First-principles data

| compound | symmetry | system | functional | result |
|---|---|---|---|---|
| BaSbSe$_{2}$I | Pnma | - | r2SCAN+rVV10 | net magnetic moment μ 0.00 Bohr magnetons per atom |
| NbS$_{2}$Br$_{2}$ | C2/m | - | r2SCAN+D4 with independent particles and HSE06's gap | spread of the absorption onset energy E$_{onset}$ between polarisations 0.51 eV |
| BaFe$_{2}$S$_{4}$ | Imm2 | - | r2SCAN+rVV10 | E$_{form}$ -1.09 eV atom⁻¹ |
| Sr$_{2}$HgPb | I4/mmm | - | r2SCAN+rVV10 | E$_{form}$ -0.69 eV atom⁻¹ |
| MgCuAs | P4/nmm | - | r2SCAN, harmonic | Cu-sublattice mean force constant at the r2SCAN level 51 N/m |
| Ag2SrSiTe4 | I222 | - | r²SCAN | net magnetic moment μ 0.00 Bohr magnetons per atom |
| ordered Hf$_{0.5}$Ti$_{0.5}$Os | P4/mmm | - | PBEsol | electrical resistivity of a square nanowire 8 nm wide at 300 K 24.8 μΩ-cm |
| Na$_{3}$Ra$_{5}$Pt | I4mm | - | r²SCAN | E$_{form}$ -0.21 eV atom⁻¹ |
| YTe | P63/mmc | - | phonons alone in r2SCAN, at 300 K | r2SCAN electron mean free path at 300 K 5.0 nm |
| γ-Ag$_{10}$Te$_{4}$Br$_{3}$ | - | - | r2SCAN, Reuss's bound at 300 K | r2SCAN-calculated K$_{Reuss}$ at 300 K 35.4 GPa |
| KNaSO$_{4}$ | P3m1 | - | r²SCAN | theoretical density 2.72 g/cm^3; formation energy with respect to competing phases 14 meV per atom; cohesive energy E$_{c}$ 4.32 eV atom⁻¹ |
| Li$_{7}$Pt$_{4}$SnSb$_{3}$ | R3m | - | r2SCAN, from the optical spectrum | conduction-electron plasma energy 5.34 eV |
| Li$_{2}$SrMg$_{2}$P | Cmcm | - | r²SCAN | net magnetic moment μ 0.00 Bohr magnetons per atom |
| Ra2TlN | Cmcm | - | r2SCAN+rVV10 | theoretical density 8.67 g/cm^3; formation energy with respect to competing phases 73 meV per atom; cohesive energy E$_{c}$ 3.02 eV atom⁻¹; DOS at the Fermi level 0.40 per eV per atom |
| Cu2Ga2Te3S | Pc | - | HSE06 | calculated E$_{g}$ 1.61 eV |
| Li$_{3}$HgN | Pm$\bar{3}$m | - | r2SCAN+rVV10 | volume 13.0 A^3/atom |
| As$_{8}$O$_{11}$ | P1 | - | r2SCAN with independent particles and G0W0's gap, at long wavelengths | long-wavelength birefringence in the independent-particle approximation 0.087; long-wavelength refractive index (IPA) 1.90 |
| AuScO$_{2}$ | R$\bar{3}$m | temperature: 300 | Boltzmann equation in r2SCAN | avg. lattice thermal conductivity (LTC) at 300 K with the r2SCAN meta-GGA 17.6 W/m-K; lowest principal lattice thermal conductivity at 300 K from the phonon Boltzmann equation with r2SCAN force constants 15.47 W/m-K; lattice thermal conductivity anisotropy ratio κ$_{max}$/κ$_{min}$ at 300 K (BTE, r2SCAN) 1.41; mean phonon Γ/ω at 300 K (r2SCAN BTE) 1.6 %; off-diagonal share of the lattice thermal conductivity at 300 K from r2SCAN Boltzmann transport 1 % |
| SrLaPd2H4 | P4/mmm | - | r²SCAN | theoretical density 6.66 g/cm^3; formation energy with respect to competing phases 74 meV per atom; cohesive energy E$_{c}$ 3.52 eV atom⁻¹; DOS at the Fermi level 0.24 per eV per atom |
| ScGaC | Cmcm | - | r²SCAN | volume 13.8 A^3/atom |
| LiCaN | F-43m | - | r2SCAN+rVV10 | theoretical density 2.44 g/cm^3; formation energy with respect to competing phases 39 meV per atom; cohesive energy E$_{c}$ 3.65 eV atom⁻¹ |
| K$_{2}$ZnSnAs$_{2}$ | P3m1 | - | HSE06 | calculated E$_{g}$^dir 1.01 eV |
| Na$_{2}$SiTe$_{4}$ | P$\bar{1}$ | - | r²SCAN | theoretical density 3.77 g/cm^3; formation energy with respect to competing phases 34 meV per atom; cohesive energy E$_{c}$ 2.83 eV atom⁻¹ |
| Fe2P-type Pt$_{2}$Ge | - | compare: structure | PBEsol | volume calculated with the PBEsol functional 15.21 A^3/atom; energy of formation ΔE$_{f}$ (GGA-PBEsol) -0.377 eV atom⁻¹ |
| Hg$_{2}$AuSbF$_{6}$ | R$\bar{3}$ | - | r2SCAN+rVV10 | volume 15.3 A^3/atom |
| Bi2PtTeSe4 | P3m1 | - | r2SCAN+D4 | net magnetic moment μ 0.00 Bohr magnetons per atom |
| SrGaAlO$_{4}$ | P2$_{1}$ | - | r²SCAN | electron density-of-states effective mass 0.41 m0; minimum directional electron effective mass 0.41 m0; electron effective mass in the heaviest direction 0.44 m0; interband spacing to the next-higher band at the electron band edge 2.34 eV; DOS effective mass m$_{d}$* for holes 13.24 m0; minimum eigenvalue of the hole effective-mass tensor 10.30 m0 |
| CsRbSnO$_{3}$ | C2/c | - | r²SCAN | theoretical density 5.13 g/cm^3; formation energy with respect to competing phases 9 meV per atom; cohesive energy E$_{c}$ 3.95 eV atom⁻¹ |
| SrHF | F-43m | - | r2SCAN+rVV10 | E$_{form}$ -2.46 eV atom⁻¹ |
| LaZn$_{2}$Tl$_{2}$ | I4/mmm | - | r²SCAN | highest Γ-point phonon frequency without LO–TO splitting 233 1/cm; lowest optical phonon frequency 56 1/cm; in-phase vibration frequency of La and its periodic replicas 66 1/cm |
| BaPt$_{3}$Se$_{4}$ | P4/m | temperature: 300 | Boltzmann equation in PET-MAD, on a structure that the potential relaxed and DFT didn't | MLIP-BTE ⟨κ$_{lat}$⟩ at 300 K 6.41 W/m-K; κ$_{ph}$ at 300 K along the most thermally conductive direction, from the BTE using a machine learning potential (MLP) 11.14 W/m-K; phonon thermal conductivity κ$_{ph}$ in the direction where it is lowest, from the Boltzmann equation with an ML potential at 300 K 4.04 W/m-K; ratio of largest to smallest principal lattice thermal conductivity at 300 K from the phonon Boltzmann equation with a machine-learnt potential 2.76; isotopically pure mean κ$_{L}$ at 300 K (MLIP, BTE) 6.54 W/m-K; mean relative phonon linewidth at 300 K (BTE, machine-learning potential) 0.7 % |
| Na4Pt3 | P4/mmm | - | PBEsol | net magnetic moment μ 0.00 Bohr magnetons per atom |